Calculated properties

TASK gives Hg6S5Se (space group P3m1) (remark: doubtful: the gap is so narrow that the bands may be inverted) a conduction-band effective mass of 0.05 mₑ.
PBE predicts that SnGeSi4 (space group P3m1, #156) (remark: doubtful: the gap is so narrow that the bands may be inverted) has a conduction-band effective mass of 0.15 mₑ.
PBEsol predicts that Hf2SiN4 (space group Cc, #9) has a conduction-band effective mass of 1.30 mₑ.
r2SCAN gives ordered Mg0.2Cd0.8O (space group I-4m2, #119) a conduction-band effective mass of 0.13 mₑ.
PBEsol gives potassium trifluorozincate (space group Pm-3m, #221) (on the lattice of KCdF3) a conduction-band effective mass of 0.42 mₑ.
RPBE gives calcium orthogermanate (space group P21/c, #14) a conduction-band effective mass of 0.47 mₑ.
PBEsol gives YSc2In2N5 (space group R-3m, #166) (+1.6% biaxial strain in the (0001) plane) a conduction-band effective mass of 0.36 mₑ.
r2SCAN gives In5GaP6 (space group Cm) a conduction-band effective mass of 0.07 mₑ.
PBE gives SrPbTi2O6 (space group I-42m) (remark: doubtful) a conduction-band effective mass of 0.65 mₑ.
r2SCAN predicts that Mg4Cl5F3 (space group P-43m) has a conduction-band effective mass of 0.38 mₑ.
PBE gives Sc2O2Se (space group I-4m2, #119) a conduction-band effective mass of 0.27 mₑ.
r2SCAN gives YSc2Ga2N5 (space group Imm2) (+1.6% uniaxial strain along [001], other dimensions held) a conduction-band effective mass of 0.36 mₑ.